Calculations on HgSiS (space group Pmn21) with DFT-LDA yield a volume of 20 Å3/atom.

With r2SCAN meta-GGA, we obtain for barium hafnium tantalum oxide (Ba₂HfTaO₆) (space group #225) a volume of 14 Å3/atom.